DFT results

compound	space group	system	method	remark	result
Se1 Te2	P6_3mc	at 1.5 gigapascals	HSE06+D3(BJ)	-	calculated minimum direct band gap 0.656 eV
In3TiAl2Sb6	Pmm2	-	SevenNet-0 (machine-learned potential)	-	bulk modulus 43 GPa
Zr2ZnN	P63/mmc	-	HSE06	doubtful: it includes the strain energy of another functional's geometry	E_f -1.04 eV atom⁻¹
lead tetrafluoride (PbF4)	Fdd2	same cell size and shape as ZrF4	EV93	-	mean clamped-ion dielectric constant 2.777; static refractive index n(0) averaged over directions 1.667
Hf3TaCN3	P4/mmm	-	PBEsol	-	min. optical phonon freq. at Γ (imag. as negative) 105.6 cm-1; phonon-limited basal-plane resistivity at 300 K 13.81 μΩ cm; phonon-induced electrical resistivity in the c direction at 300 K 17.98 μΩ cm; λe-ph 0.773; electronic mean free path at T = 300 K 4.952 nm
Cu1 Hf2 N1 Zr1	P4/mmm	-	r2SCAN+SOC	-	calculated electronic band gap 0.00 eV
tetragonal scheelite lutetium niobate	-	-	mBEEF	-	electron effective mass m* 2.18 m₀
Ir2 V1 W1	Cmmm	-	r2SCAN	-	λe-ph 0.640; electronic mean free path at T = 300 K 5.775 nm
Au1 In4 Pd2	C2/m	+1.5% shear deformation between [010] and [001]	PBEsol	-	near-Fermi-level density of states (DOS, window half-width ≈ 0.2 eV) 0.402 states/eV per atom; elastic strain energy 0.748 meV/atom; τ 0.541 GPa
F1 O1 Pr1	P4/nmm	-	PBEsol	-	near-Fermi-level density of states (DOS, window half-width ≈ 0.2 eV) 2.227 states/eV per atom; DOS spin polarization near EF 99.42 %; maximum site-projected spin moment 1.844 Bohr magnetons
Hf3 Si2	P4/mbm	biaxially strained by -0.5% in the (001) plane	PET-OMat-S (machine-learned potential)	-	min. optical phonon freq. at Γ (imag. as negative) 98.29 cm-1
Ag1 F5 Rb2	P4/mmm	-	PBEsol	-	V/N 19.6 Å3/atom
N1 Zr4	Pm-3m	-	PET-OMAD-S (machine-learned potential)	-	bulk modulus 131 GPa
Ir4 Pd1 Pt3	I4/mmm	-	LDA	-	near-Fermi-level density of states (DOS, window half-width ≈ 0.2 eV) 1.387 states/eV per atom
A15 Nb3Au	-	biaxially strained by +1% in the (110) plane	PET-MAD-S 1.6 (machine-learned potential)	without LO-TO splitting	ω_max(Γ) 269 cm-1
ScAlN2	P4/mmm	-1.2% biaxial strain in the (001) plane	HSE06	-	strain perpendicular to the (001) plane 0.849 %
Rb2AuI	P4/mmm	-	BEEF-vdW	-	V/N 43.2 Å3/atom
HfTi2GaB	P4/mmm	-	PBEsol+DMFT	-	maximum long-time d-shell magnetic moment in the paramagnetic phase 0.164 Bohr magnetons; max. d-shell μ_inst 1.594 Bohr magnetons; mass enhancement m*/m 1.177
Mg1 S2 Se1 Zn2	I-4m2	+1.5% shear deformation between [110] and [001]	PBEsol	without LO-TO splitting	ω_max(Γ) 363 cm-1
C2 Ge1 In1 Sc4	P-6m2	-	SevenNet-l3i5 (machine-learned potential)	-	V/N 17.7 Å3/atom
Cd1 Mg1 S1 Te1	P3m1	[0001] axis strained uniaxially by +1%	PBEsol	-	calculated electronic band gap 0.52 eV
K1 Na1 Si2 Tl2	P4mm	-	HSE06	doubtful: it includes the strain energy of another functional's geometry	E_f 0.22 eV atom⁻¹
Al1 Ca1 Ga2 Zn1	F222	-	LDA	-	near-Fermi-level density of states (DOS, window half-width ≈ 0.4 eV) 0.208 states/eV per atom
Ga1 Ge1 Ni2	P6_3/mmc	-	r2SCAN	-	phonon-limited basal-plane resistivity at 300 K 12.50 μΩ cm; phonon-induced electrical resistivity in the c direction at 300 K 20.32 μΩ cm; λe-ph 0.312; electronic mean free path at T = 300 K 9.501 nm